{"compound": "pyrite-type SnO2", "space_group": "Pa-3", "system": "(001) surface, 7.7 Å film", "method": "PBE", "remark": "doubtful: it includes the strain energy of another functional's geometry", "surface energy [J/m²]": 1.46}
{"compound": "monoclinic ordered Zr0.5Ti0.5O2", "space_group": "C2/m, #12", "system": "(110) face, 3.6 Å film", "method": "PBEsol", "surface energy [J/m²]": 0.60}
{"compound": "Fe2TeO6", "space_group": "P42/mnm", "system": "(001) surface, 4.5 Å film", "method": "PBE", "remark": "not the ground state", "surface energy [J/m²]": 1.07}
{"compound": "anatase-type ZrO2", "space_group": "I41/amd", "system": "(110) surface, 7.1 Å film", "method": "CHGNet 0.3.0 (machine-learned potential)", "surface energy [J/m²]": 1.33, "measured": "ZrO2 (amorphous): mean surface energy 0.5 J/m² (surface in air, drop solution calorimetry)"}
{"compound": "orthorhombic In3PAsSb", "space_group": "Imm2, #44", "system": "(100) face, 4.3 Å film", "method": "PET-OMAD-S (machine-learned potential)", "surface energy [J/m²]": 0.45}
{"compound": "θ-Al2O3", "system": "(100) face, 22.9 Å film", "method": "SevenNet-l3i5 (machine-learned potential)", "surface energy [J/m²]": 0.64, "measured": "Al2O3 (phase not stated): mean surface energy 0.905 J/m² (face)"}
{"compound": "cubic ordered Nb0.5Ta0.5Mo", "space_group": "Fm-3m, #225", "system": "(110) face, 9.0 Å film", "method": "PET-OMAD-S (machine-learned potential)", "surface energy [J/m²]": 2.79}
{"compound": "tetragonal ordered Hf0.2Zr0.8O2", "space_group": "I4/m, #87", "system": "(100) face, 8.0 Å film", "method": "MACE-MPA-0 (machine-learned potential)", "surface energy [J/m²]": 1.97}
{"compound": "LiGaSe2", "space_group": "I-42d", "system": "(110) surface, 8.3 Å film", "method": "r2SCAN", "surface energy [J/m²]": 0.46}
{"compound": "trigonal Li2HfN2", "space_group": "P-3m1, #164", "system": "(10-11) face, 7.5 Å film", "method": "PBE", "surface energy [J/m²]": 1.98}
{"compound": "cubic LiPd2Cu", "space_group": "Fm-3m, #225", "system": "(110) face, 4.2 Å film", "method": "PET-MAD-S 1.6 (machine-learned potential)", "surface energy [J/m²]": 1.36}
{"compound": "rutile-type SiO2", "system": "(001) face, 8.1 Å film", "method": "PBEsol", "remark": "doubtful: it includes the strain energy of another functional's geometry", "surface energy [J/m²]": 3.07, "measured": "SiO2 (phase not stated): mean surface energy 0.287 J/m² (surface free energy in vacuo)"}